Ga2NAs in R3m was studied in HSE, where its calculated electronic band gap equals 0.00 eV. Within rev-vdW-DF2, tetragonal scheelite VBiO4 is found to have a calculated electronic band gap of 2.16 eV. orthorhombic CoGe2 in Cmce, orthorhombic (-1.5% equibiaxial strain in (100)) was studied in GGA-PBEsol, where its calculated electronic band gap equals 0.00 eV. In experiments on unstrained CoGe2 (phase not stated), the band gap is 0 eV (metallic, no gap). Within GW (G₀W₀@PBEsol), rhombohedral InScSb2S6 in R3m, rhombohedral is found to have a calculated electronic band gap of 1.11 eV. Within HSE, monoclinic Ti3ZrSi2Ge2 in Pm, monoclinic is found to have a calculated electronic band gap of 0.00 eV. trigonal ZnCd2SSe2 in P3m1, trigonal was studied in HLE17, where its calculated electronic band gap equals 1.71 eV. trigonal AlAsSiSe in P3m1, trigonal was studied in rev-vdW-DF2, where its calculated electronic band gap equals 0.81 eV. trigonal Sn2ZrS4Se2 in P3m1, trigonal (external pressure of 2 GPa) was studied in rVV10, where its calculated electronic band gap equals 0.47 eV.